Calculations on 11 atomic layers of Ta-terminated rocksalt TaN(111) between CsCl-type NiAl(110) leads (bottom layer first, near-coincidence cell with 8, 11 and 8 surface unit cells, strain no more than 2.4%, twist angles between neighbouring crystals' close-packed directions θ_1 = 8°, θ_2 = 8°) with PBEsol + Landauer transport (remark: the same calculation in r2SCAN missed its lab check on sharp joins of pure metals; an idealized interface; a layer is distorted or partly rebuilt; a lower structure may exist) yield an areal resistance of 3.01 fΩ m², an electron reflection coefficient R (mean) of 75.6 % and a Landauer conductance divided by cross-sectional area of 0.2514 ×10¹⁵ S/m².
Calculations on the Ta-terminated rock-salt TaN(111) / C11b MoSi2(110) junction (stacking from bottom to top, 7:3 coincidence cell, strain ≤ 2.6%, close-packed rows rotated by 19° from one crystal to the next) with LAK + Landauer transport (remark: the same calculation in r2SCAN missed its lab check on sharp joins of pure metals; an idealized interface; may not be converged; sensitive to the cell, as the crystal has few channels) yield an areal resistance of 9.45 fΩ m², a ⟨R⟩ for electrons incident from the bottom TaN of 95.9 %, a mean backscattering probability for electrons from the upper MoSi2 of 34.8 % and a Landauer conductance divided by cross-sectional area of 0.06912 ×10¹⁵ S/m².
Calculations on the Σ27 (115)[1-10] symmetric tilt grain boundary in rock-salt TaC with PBEsol with spin–orbit coupling + Landauer transport (remark: the same calculation in r2SCAN missed its lab check on pure metals' clean boundaries) yield an areal resistance of 1.89 fΩ m², an electron reflection coefficient R (mean) of 65.7 % and a Landauer conductance divided by cross-sectional area of 0.3467 ×10¹⁵ S/m².
With PBEsol with spin–orbit coupling + Landauer transport, we obtain for the C11b WSi2(110) / one sheet of graphene / C11b WSi2(110) junction (from the bottom layer upward, supercells of 4:13:4 surface cells, maximum applied strain 1.2%, layer-to-layer rotations of 16° then 16° in the close-packed rows, zigzag rows for the sheet) (remark: the same calculation in r2SCAN missed its lab check on sharp joins of pure metals; an idealized interface; sensitive to the cell, as the crystal has few channels; a lower structure may exist) an areal resistance of 29.5 fΩ m², an electron reflection coefficient R (mean) of 80.3 % and a Landauer conductance divided by cross-sectional area of 0.02725 ×10¹⁵ S/m².
Calculations on the hcp Ti(0001) / Al-terminated θ-CuAl2(110) junction (lowest layer listed first, 3 and 1 surface cells matched, strain within 3%, close-packed rows parallel) with PBEsol + Landauer transport (remark: the same calculation in r2SCAN missed its lab check on sharp joins of pure metals; an idealized interface; may not be converged; its magnetic state is unsure) yield an areal resistance of 6.60 fΩ m², a mean electron reflection probability for incidence from the lower Ti of 82.7 %, a mean backscattering probability for electrons from the upper CuAl2 of 86.3 % and a Landauer conductance divided by cross-sectional area of 0.1281 ×10¹⁵ S/m².
Calculations on the bcc Mo(110) / 4 atomic planes of rock-salt TiC(001) / bcc Mo(110) junction (listed from the bottom up, matched at 7:5:7 surface cells, strained by up to 2%, each crystal's close-packed rows turned from the last one's by 9° then 9°) with LAK + Landauer transport (remark: the same calculation in r2SCAN missed its lab check on sharp joins of pure metals; an idealized interface) yield an areal resistance of 3.77 fΩ m², an electron reflection coefficient R (mean) of 80.9 % and a Landauer conductance divided by cross-sectional area of 0.2148 ×10¹⁵ S/m².
Calculations on the Σ67 (972)[-111] symmetric tilt grain boundary in bcc W with PBEsol with spin–orbit coupling + Landauer transport (remark: the same calculation in r2SCAN missed its lab check) yield an areal resistance of 1.42 fΩ m², an electron reflection coefficient R (mean) of 52.2 % and a Landauer conductance divided by cross-sectional area of 0.3669 ×10¹⁵ S/m².
Calculations on the hcp Ru(0001) / Hf-terminated CuAl2-type Hf2Si(110) junction (stacking from bottom to top, 4:1 coincidence cell, strain ≤ 2.3%, close-packed rows rotated by 27° from one crystal to the next) with LAK + Landauer transport (remark: the same calculation in r2SCAN missed its lab check on sharp joins of pure metals; an idealized interface) yield an areal resistance of 5.60 fΩ m², a mean electron reflection probability for incidence from the lower Ru of 92.5 %, a mean backscattering probability for electrons from the upper Hf2Si of 52.2 % and a Landauer conductance divided by cross-sectional area of 0.1292 ×10¹⁵ S/m².
With LAK + Landauer transport, we obtain for the Σ13 (320)[001] symmetric tilt grain boundary in bcc Mo (remark: the same calculation in r2SCAN missed its lab check) an areal resistance of 0.724 fΩ m², an electron reflection coefficient R (mean) of 45.4 % and a Landauer conductance divided by cross-sectional area of 0.6269 ×10¹⁵ S/m².
With LAK + Landauer transport, we obtain for the fcc Rh(111) / C11b MoSi2(110) junction (listed from the bottom up, matched at 3:1 surface cells, strained by up to 1.6%, close-packed rows parallel) (remark: the same calculation in r2SCAN missed its lab check on sharp joins of pure metals; an idealized interface; sensitive to the cell, as the crystal has few channels) an areal resistance of 13.8 fΩ m², a mean electron reflection probability for incidence from the lower Rh of 97.6 %, a mean backscattering probability for electrons from the upper MoSi2 of 49.6 % and a Landauer conductance divided by cross-sectional area of 0.05338 ×10¹⁵ S/m².
Calculations on the [1-10] Σ3 asymmetric tilt GB of face-centered cubic Rh, boundary plane (33-1)/(1 1 13) with PBEsol + Landauer transport (remark: the same calculation in r2SCAN missed its lab check) yield an areal resistance of 0.308 fΩ m², a 1 − T̄ for electrons incident from the (33-1) grain (T̄ = mean transmission probability) of 40.4 %, a 1 − T̄ for electrons incident from the (1 1 13) grain (T̄ = mean transmission probability) of 42.8 % and a Landauer conductance divided by cross-sectional area of 1.352 ×10¹⁵ S/m².
With LAK + Landauer transport, we obtain for the hcp Ru(0001) / B20 PdAl(001) junction (stacking from bottom to top, 15:4 coincidence cell, strain ≤ 1%, close-packed rows rotated by 7° from one crystal to the next) (remark: the same calculation in r2SCAN missed its lab check on sharp joins of pure metals; an idealized interface) an areal resistance of 3.55 fΩ m², a mean electron reflection probability for incidence from the lower Ru of 88.3 %, a mean backscattering probability for electrons from the upper PdAl of 52.7 % and a Landauer conductance divided by cross-sectional area of 0.1985 ×10¹⁵ S/m².